Computed values

DFT-r2SCAN run on Cl-covered α-cristobalite SiO2(101) (4.9 Cl atoms/nm²), recoil ejection of SiCl from the surface, entire SiCl fragment knocked perpendicularly away from the surface, initially held by 3 Si–O bonds with its Si atom 1.88 Å lower than the highest atom, lateral cell area 1.63 nm², 0 K (remark: on a coarse k-mesh that may miss the band edges) finished: calculated band gap of the slab (before the kick) = 6.90 eV
DFT-r2SCAN run on Ge(100)-(2×1) with one OH and one H on each dimer, all OH on the same side of the dimer row, recoil ejection of H from the surface, momentum imparted along the outward normal to the topmost atom, H, held to the surface by 1 H-O bond, 1.28 nm² surface cell at 0 K (remark: on a coarse k-mesh that may miss the band edges) finished: calculated band gap of the slab (before the kick) = 1.43 eV
DFT-r2SCAN run on CeO2 (ceric oxide) [Fm-3m], (110)-oriented surface, fluorite structure, 15.4 Å thick slab, relaxed (1×1) surface cell, cleaved between atomic planes 1.92 Å apart, Ce/O-terminated on both sides (remark: may depend on the slab's thickness; on a k-mesh that may miss the band edges) finished: calculated band gap of the slab (with its surface states) = 1.75 eV
DFT-r2SCAN run on Si0.5Ge0.5(100)-2×1:H (one per dimer atom) after H→Cl exchange at 3.3 per nm², recoil ejection of SiCl from the surface, entire SiCl fragment knocked perpendicularly away from the surface, initially held by 3 Si–Ge bonds with its Si atom 1.93 Å lower than the highest atom, lateral cell area 1.22 nm², 0 K (remark: on a coarse k-mesh that may miss the band edges) finished: calculated band gap of the slab (before the kick) = 1.58 eV